First-principles data

[DFT-r2SCAN] hydrogen interstitial (H_i) in a-In-Sn-Zn-O with In:Sn:Zn = 4:1:1, average of (1 In, 1 Sn, 1 Zn)-coordinated O sites (remark: a learned potential made the glass; not checked against measurements): energy relative to the average O site (charge +1) = -0.11 eV
[DFT-r2SCAN] hydrogen interstitial (H_i) in a-In-Al-Zn-O with In:Al:Zn = 3:1:2, average of (1 In, 1 Al, 1 Zn)-coordinated O sites (remark: a learned potential made the glass; not checked against measurements): energy relative to the average O site (charge +1) = -0.04 eV
[DFT-r2SCAN] interstitial H in amorphous In-Mg oxide (In:Mg = 5:1), mean over O sites bonded to 2 In + 2 Mg (remark: a learned potential made the glass; not checked against measurements): energy relative to the average O site (charge +1) = -0.19 eV